LiZnPO4 (I-4), (100) surface, 9.5 Å film by r2SCAN → conduction band minimum below the vacuum level 3.47 eV
CuBa2LiP2(11-20) surface (P-6m2, no. 187), film 6.4 angstroms in thickness by LDA → conduction band minimum below the vacuum level 2.64 eV
Ag2CaTeSe4(110) surface (Imma, no. 74), film 8.5 angstroms in thickness by r2SCAN+rVV10 → conduction band minimum below the vacuum level 4.71 eV
RhSrKH6(110) surface (F-43m, no. 216), film 10.8 angstroms in thickness by rev-vdW-DF2 → conduction band minimum below the vacuum level 2.29 eV
hexagonal lanthanum(III) bromide(0001) surface, film 6.7 angstroms in thickness by PBEsol → conduction band minimum below the vacuum level 3.55 eV
PdRa2O3(001) surface (Immm, no. 71), film 13.5 angstroms in thickness by HSE06 → conduction band minimum below the vacuum level 1.26 eV
cobalt(II) hexafluoroantimonate (P-1, no. 2), sheet, number of layers: 2 by HSE06 → conduction band minimum below the vacuum level 5.50 eV
Al2InNAs2(11-20) surface (P3m1, no. 156), film 3.9 angstroms in thickness by r2SCAN+rVV10 → conduction band minimum below the vacuum level 3.52 eV
ScAsS(100) surface (P4/nmm, no. 129), film 10.9 angstroms in thickness by SCAN+rVV10 → conduction band minimum below the vacuum level 4.51 eV
Ca2H3Br(10-10) surface (P-3m1, no. 164), film 10.0 angstroms in thickness by r2SCAN → conduction band minimum below the vacuum level 1.04 eV
ordered Sn0.5Ge0.5Sb2Te4 (C2/m, no. 12), sheet, 1 monolayer by r2SCAN+rVV10 → conduction band minimum below the vacuum level 4.19 eV
ordered AlP0.6As0.4(010) surface (Cm, no. 8), film 5.9 angstroms in thickness by r2SCAN → conduction band minimum below the vacuum level 5.02 eV